Computed values

Crystal & Symmetry & Theory & Refractive index (RI) & Optical anisotropy Δn & observed \\
\hline
CuBaCl & P4/nmm & r2SCAN, of the electrons alone, at long wavelengths & 2.539 & 0.317 & - \\
NaRbSiO3 & Cmce & r2SCAN, of the electrons alone, at long wavelengths & 1.520 & 0.025 & - \\
1T-zirconium disulfide & P-3m1 & r2SCAN, of the electrons alone, at long wavelengths & 2.744 & 0.925 & refractive index 3.14 (in the basal plane) \\
NaK3F4 & Pm-3m & r2SCAN, of the electrons alone, at long wavelengths & 1.383 & 0.000 & - \\